Computed values

PBEsol on r²SCAN+rVV10 geometries gives a freestanding ZrO2 membrane with (201) faces and 8 cation layers, derived from the antipolar orthorhombic Pbca polymorph (planes indexed using lattice constants 10.1, 5.3, 5.1 Å, after adsorption of 3 H2O on each face of the 75 Å² cell) (remark: not checked against measurements; sensitive to the arrangement of H) a magnitude of the vacuum-level offset between the two faces of 0.00 eV.